First-principles data

formula	symmetry	system	functional	atomic volume [Å^3/atom]
Zn2TiSnO6	R3, rhombohedral	under uniaxial strain of +1.5% in the [0001] direction	DFT-PBEsol	10.8
GaAlNSb	P3m1, trigonal	-	DFT-PBE	19.6
Sn2CGe	Pmn21, orthorhombic	under 1 GPa	PET-OMat-S (machine-learned potential)	22.0
Cd3ZnSe2Te2	Cm, monoclinic	under uniaxial strain of -1% in the [001] direction	PET-OMat-S+D3(BJ) (machine-learned potential)	29.8